r²SCAN run on Mn4TiS8 (R-3m, rhombohedral) finished: Mn 3d partial density of states at the Fermi level per eV per Mn atom = 0.35, Ti 3d partial density of states at the Fermi level per eV per Ti atom = 1.18, S 3p partial density of states at the Fermi level per eV per S atom = 0.30
r²SCAN run on ScRh2Sb (Fm-3m, cubic) finished: Sc 3d partial density of states at the Fermi level per eV per Sc atom = 0.39, Rh 4d partial density of states at the Fermi level per eV per Rh atom = 1.18, Sb 5s partial density of states at the Fermi level per eV per Sb atom = 0.076, Sb 5p partial density of states at the Fermi level per eV per Sb atom = 0.58
r²SCAN run on CaPtPb (Pnma, orthorhombic) finished: Ca 3d partial density of states at the Fermi level per eV per Ca atom = 0.31, Pt 5d partial density of states at the Fermi level per eV per Pt atom = 0.26, Pb 6s partial density of states at the Fermi level per eV per Pb atom = 0.048, Pb 6p partial density of states at the Fermi level per eV per Pb atom = 0.66
r²SCAN run on Ba2Au6AlSi (Immm, orthorhombic) finished: Ba 5d partial density of states at the Fermi level per eV per Ba atom = 0.41, Au 5d partial density of states at the Fermi level per eV per Au atom = 0.047, Al 3p partial density of states at the Fermi level per eV per Al atom = 0.35, Si 3p partial density of states at the Fermi level per eV per Si atom = 0.34
r²SCAN run on SrAuGa (Imm2, orthorhombic) finished: Sr 4d partial density of states at the Fermi level per eV per Sr atom = 0.43, Au 5d partial density of states at the Fermi level per eV per Au atom = 0.080, Ga 4s partial density of states at the Fermi level per eV per Ga atom = 0.041, Ga 4p partial density of states at the Fermi level per eV per Ga atom = 0.80
r²SCAN run on SrFe2Sn2 (Pmmn, orthorhombic) finished: Sr 4d partial density of states at the Fermi level per eV per Sr atom = 0.31, Fe 3d partial density of states at the Fermi level per eV per Fe atom = 0.86, Sn 5s partial density of states at the Fermi level per eV per Sn atom = 0.025, Sn 5p partial density of states at the Fermi level per eV per Sn atom = 0.28
r²SCAN run on Mg2PtZn6 (P-3m1, trigonal) finished: Pt 5d partial density of states at the Fermi level per eV per Pt atom = 0.21, Zn 3d partial density of states at the Fermi level per eV per Zn atom = 0.007
r2SCAN+rVV10 run on CoHfTe2 (Cmce, orthorhombic) finished: Co 3d partial density of states at the Fermi level per eV per Co atom = 0.43, Hf 5d partial density of states at the Fermi level per eV per Hf atom = 0.16, Te 5s partial density of states at the Fermi level per eV per Te atom = 0.003, Te 5p partial density of states at the Fermi level per eV per Te atom = 0.13